Calculated properties

Hf$_{10}$ZrTiSn$_{4}$Ge$_{2}$ (space group Imm2) by DFT-LDA (remark: doubtful: it includes the strain energy of another functional's geometry) → mixing energy relative to Hf$_{5}$ZrSn$_{2}$Ge and Hf$_{5}$TiSn$_{2}$Ge in the Amm2 structure 2.894 meV atom⁻¹